* Si-terminated bare CoSi2(111) surface (outermost trilayer Si-Co-Si), N atom (bonded to H and 2 C) of intact adsorbed pyrrole, coverage 0.91 per nm²: r2SCAN ΔSCF on r2SCAN+rVV10 geometries (remark: not checked against measurements) core-level N 1s binding-energy shift (relative to N bonded to H and 2 C in gaseous pyrrole, after adding the adsorbate-free surface's work function) -0.99 eV, initial-state part of the N 1s shift (relative to N bonded to H and 2 C in gaseous pyrrole, after adding the adsorbate-free surface's work function) 2.07 eV, final-state (screening) part of the N 1s shift (relative to N bonded to H and 2 C in gaseous pyrrole, after adding the adsorbate-free surface's work function) -3.06 eV
* face-centered cubic random alloy of composition Au0.917Sn0.083: r2SCAN meta-GGA mean Bader charge of Au -0.08 e, mean Bader charge of Sn 0.83 e
* Ru(0001), with a quarter layer of O in hcp hollows (2×2), surface Ru atom (bonded to 9 Ru, and to C of the adsorbate; 1.1 Å below the adsorbate-free surface's top heavy atom) beside reacted GaEt3 (split into C4H10Ga (on Ru) and C2H5 (on Ru)), coverage 0.99 per nm²: RPBE ΔSCF on r2SCAN+rVV10 geometries (remark: its lab check passed, but had no case like this; other products may be lower) core-level Ru 3d5/2 binding energy (from the Fermi level, calibrated to one measured line) 279.60 eV, core-level Ru 3d5/2 binding-energy shift (relative to the substrate's own line) -0.40 eV
* gas-phase proton-transfer reaction Rh(CH2CHCH2)(CO)2 + HCl → RhCl(CO)2 + CH3CHCH2: transition-state theory with Eckart tunneling on PW6B95-D3(BJ)//ωB97X-D3(BJ) (remark: the same calculation in ωB97M-V missed its lab check on rates; a lower saddle may exist) log10 of the rate constant in cm³ molecule⁻¹ s⁻¹ (100 °C, high-pressure limit) -23.2, log10 of the rate constant in cm³ molecule⁻¹ s⁻¹ (200 °C, high-pressure limit) -21.1, log10 of the rate constant in cm³ molecule⁻¹ s⁻¹ (300 °C, high-pressure limit) -19.8, log10 of the rate constant in cm³ molecule⁻¹ s⁻¹ (400 °C, high-pressure limit) -18.8
* molybdenum [Im-3m], bismuth on the molybdenum sublattice at the γus configuration for (112) slip by 1/2[11-1]: PBEsol on r2SCAN geometries (remark: not checked against measurements) segregation energy (on the site nearest the fault plane, negative if bound) -1.241 eV
* wurtzite AlN [P63mc], interstitial O, charge -1, spin 1/2, about Cs symmetry, nucleus: N with 4 Al at 1.77 to 2.05 Å and 1 O at 2.03 Å, with the most spin: PBEsol on HSE06 geometries (remark: this charge is never the stable one) isotropic ¹⁴N hyperfine coupling a 17.5 MHz, axial ¹⁴N hyperfine coupling b (A∥ = a + 2b) 28.4 MHz, quadrupole coupling eQVzz/h of ¹⁴N 3.30 MHz, net spin on the atom (in its Voronoi cell) 0.526 electrons
* amorphous InGaZnO4 of low density (5.24 g/cm³), O atom (bonded to 2 In and 1 Zn; to 3 In and 1 Zn without the defect; 3.07 Å from the defect) at an O vacancy (charge +2; the missing O was bonded to 1 In, 1 Ga and 1 Zn; nearest metals Zn at 2.2 Å, Ga at 3.0 Å, Zn at 3.4 Å, In at 3.4 Å and Zn at 3.4 Å): LAK on r2SCAN geometries (remark: such values missed their lab check; a learned potential made the glass; the structure isn't a minimum in HSE06; includes a lasting rearrangement of the glass) quadrupole coupling C_Q of ¹⁷O 4.55 MHz
* formation of Ru(CH2CHCHCH2)(SiH3)2(CO)2 from Ru(CH2CHCHCH2)(CO)2 and Si2H6 by gas-phase oxidative addition: ωB97M-V//ωB97X-D3(BJ) (remark: this method missed its lab check on transition metals' reaction enthalpies; the bond is only partly broken in the product) reaction enthalpy at 298 K -148.7 kJ/mol, Gibbs energy of reaction at 100 °C and 1 bar -76.9 kJ/mol, Gibbs energy of reaction at 200 °C and 1 bar -57.5 kJ/mol, Gibbs energy of reaction at 300 °C and 1 bar -38.2 kJ/mol, Gibbs energy of reaction at 400 °C and 1 bar -19.1 kJ/mol